DFT results

## reactant complex of the gas-phase oxidative addition Ir(Me-amd)(CO)2 + CH3CH2I → Ir(Me-amd)(C2H5)I(CO)2, singlet; Me-amd: N,N'-dimethylacetamidinate
PW6B95-D3(BJ)//ωB97X-D3(BJ) results
remark: not checked against measurements
enthalpy minus the summed enthalpies of the isolated reactants, all at 298 K: -28.9 kJ mol⁻¹

## pre-reaction complex of the gas-phase ligand exchange MoBr4 + SiH3N(CH3)2 → Mo(N(CH3)2)Br3 + SiH3Br, triplet spin state
ωB97M-V//ωB97X-D3(BJ) results
remark: not checked against measurements
enthalpy minus the summed enthalpies of the isolated reactants, all at 298 K: -78.5 kJ mol⁻¹

## reactant complex of the gas-phase oxidative addition MoCp2 + GeH4 → MoH(GeH3)Cp2, triplet spin state
r²SCAN-D4//ωB97X-D3(BJ) results
remark: not checked against measurements
enthalpy minus the summed enthalpies of the isolated reactants, all at 298 K: -8.7 kJ mol⁻¹

## reactant complex of the gas-phase abstraction MoHCp(CO)3 + CH3 → MoCp(CO)3 + CH4, doublet state
PBE0-D3(BJ)//ωB97X-D3(BJ) results
remark: not checked against measurements
enthalpy minus the summed enthalpies of the isolated reactants, all at 298 K: -4.1 kJ mol⁻¹

## reactant complex of the gas-phase abstraction Ru(acac)2(CO)2 + CH3 → Ru(CH3C(O)CHC(CH2)O)(acac)(CO)2 + CH4, doublet; acac: acetylacetonate
PW6B95-D3(BJ)//ωB97X-D3(BJ) results
remark: not checked against measurements
enthalpy minus the summed enthalpies of the isolated reactants, all at 298 K: -6.5 kJ mol⁻¹

## intermediate species in the vapor-phase ligand exchange of RuCl4 with AlI3 producing RuCl3I and AlClI2, singlet state, after bond formation but before bond cleavage
r²SCAN-D4//ωB97X-D3(BJ) results
remark: not checked against measurements; a ground state's spin is unsure; spin-contaminated
enthalpy minus the summed enthalpies of the isolated reactants, all at 298 K: -94.9 kJ mol⁻¹

## reactant complex of the gas-phase protolysis NbH3Cp2 + HCl → NbH3CpCl + CpH, 2S+1 = 1
r²SCAN-D4//ωB97X-D3(BJ) results
remark: not checked against measurements
enthalpy minus the summed enthalpies of the isolated reactants, all at 298 K: -32.7 kJ mol⁻¹

## pre-reaction complex of the gas-phase protolysis RhCl3 + CH3CH(CH3)OH → Rh(CH3CH(CH3)O)Cl2 + HCl, 2S+1 = 1
ωB97M-V//ωB97X-D3(BJ) results
remark: not checked against measurements; a ground state's spin is unsure
enthalpy minus the summed enthalpies of the isolated reactants, all at 298 K: -117.9 kJ mol⁻¹

## intermediate of the gas-phase silylation Ir(EtCp)(CO)2 + SiH4 → Ir(SiH3)(CO)2 + EtCpH, singlet, whose only reacting bonds are the old Ir-C and the new Ir-Si; EtCpH: 1-ethylcyclopentadiene
PBE0-D3(BJ)//ωB97X-D3(BJ) results
remark: not checked against measurements
enthalpy minus the summed enthalpies of the isolated reactants, all at 298 K: 5.6 kJ mol⁻¹

## the reactant complex of the gas-phase abstraction ScBr3 + CH3 → ScBr2 + CH3Br, doublet
PW6B95-D3(BJ)//ωB97X-D3(BJ) results
remark: not checked against measurements
enthalpy minus the summed enthalpies of the isolated reactants, all at 298 K: -55.4 kJ mol⁻¹

## post-reactive complex for GaHF2 + SiH4 → GaH2F + SiH3F (ligand exchange, gas phase), 2S+1 = 1
PW6B95-D3(BJ)//ωB97X-D3(BJ) results
remark: not checked against measurements
enthalpy minus the summed enthalpies of the isolated reactants, all at 298 K: -73.1 kJ mol⁻¹

## reactant complex of the gas-phase ligand exchange WO2Cl2 + Al(N(CH3)2)3 → WO2(N(CH3)2)Cl + Al(N(CH3)2)2Cl, 2S+1 = 1
ωB97M-V//ωB97X-D3(BJ) results
remark: not checked against measurements
enthalpy minus the summed enthalpies of the isolated reactants, all at 298 K: -162.5 kJ mol⁻¹